clean Si-Co-Si trilayer-terminated CoSi2(111), surface Si atom (bonded to 3 Co and 3 Si, and to C of the adsorbate; 0.1 Å below the adsorbate-free surface's top heavy atom) beside intact adsorbed NiCp2, areal coverage of 0.91 per square nanometer | r²SCAN on r²SCAN+rVV10 geometries (remark: partly dissociated, with a bond stretched by over 18%) | Q_Bader of Si (ground state) 0.95 e | final-state Bader charge of Si, including the core-hole charge -0.07 e